Calculated properties

PBE gives LaLuAl2O6 (P4/mmm) a theoretical band gap of 3.3 eV.